| Compound | Symmetry | Case | Functional | E_form [eV] |
|---|---|---|---|---|
| SnGe₂S₃ | P3m1 | neutral germanium monovacancy (V_Ge) (site 2 of 2), 24-site supercell, all Δμ = 0 relative to the elemental phases | GGA-PBEsol | 0.4 |